Computed values

Q: What does PBEsol give for Sc<sub>2</sub>Ti<sub>3</sub>Ir (space group R-3m, no. 166)?
A: The frequency of the lowest Γ-point optical mode (negative values denote imaginary frequencies) is 98.79 cm^-1.

Task: estimate the HSE06 result for EuSb2O4I (space group P4/mmm, No. 123).
Answer: frequency of the lowest Γ-point optical mode (negative values denote imaginary frequencies) 48.00 cm^-1

Q: What does PBEsol give for Ir<sub>3</sub>Ga<sub>2</sub>Al (space group P4/mmm, no. 123) (under biaxial strain of +1.5% in the (001) plane)?
A: The frequency of the lowest Γ-point optical mode (negative values denote imaginary frequencies) is 67.64 cm^-1.

Q: What does r2SCAN give for Y2CN2O2 (space group P-3m1)?
A: The frequency of the lowest Γ-point optical mode (negative values denote imaginary frequencies) is 120.9 cm^-1, the mean clamped-ion dielectric constant is 3.797, the orientationally averaged refractive index in the long-wavelength limit is 1.949 and the optical birefringence (extraordinary minus ordinary) is 0.281.

Task: estimate the GFN1-xTB (tight binding) result for WC-type ZrS (space group P-6m2, no. 187).
Answer: frequency of the lowest Γ-point optical mode (negative values denote imaginary frequencies) 175.4 cm^-1

Task: estimate the MACE-MPA-0 (machine-learned potential) result for Mn2CoAl (space group F-43m).
Answer: frequency of the lowest Γ-point optical mode (negative values denote imaginary frequencies) 165.1 cm^-1

Task: estimate the PET-OMAD-S (machine-learned potential) result for δ′-Ti<sub>2</sub>N (under biaxial strain of -1% in the (100) plane).
Answer: frequency of the lowest Γ-point optical mode (negative values denote imaginary frequencies) 210.1 cm^-1

Q: What does PBEsol give for Ga5N2As2Sb (space group R3m) (remark: doubtful: differences from other cells or methods may come from unequal k-meshes, smearings or other settings)?
A: The frequency of the lowest Γ-point optical mode (negative values denote imaginary frequencies) is 34.08 cm^-1.